First-principles data

When a Si atom (in Cl4Si2; bonded to 2 Cl and Si, and to N of the surface; one of 2 alike) of reacted Si2Cl6 (split into Cl4Si2 (on Ga and N) and 2 × Cl (on Ga)) on clean GaN(10-10) surface (coverage 1.01 per nm²) is calculated with r2SCAN+rVV10 (remark: other products may be lower), the distance from Si to its nearest bonded Cl neighbour is 2.02 Å, the maximum bond distance r_max(Si–Cl) is 2.14 Å, the interatomic distance between bonded Si atoms is 2.37 Å, the d(Si–N_surf) is 1.73 Å and the height relative to the topmost heavy atom of the surface before adsorption is 1.8 Å. When a Si atom (bonded to 3 Cl and Si, and to Ge of the surface) of intact adsorbed Si2Cl6 on bare (100)-oriented germanium surface with asymmetric dimers in a primitive (2×2) pattern (coverage 0.78 per nm²) is calculated with r2SCAN+rVV10 (remark: at best metastable, as a reacted form is lower), the distance from Si to its nearest bonded Cl neighbour is 2.10 Å, the maximum bond distance r_max(Si–Cl) is 2.23 Å, the interatomic distance between bonded Si atoms is 2.42 Å, the d(Si–Ge_surf) is 2.42 Å and the height relative to the topmost heavy atom of the surface before adsorption is 1.8 Å.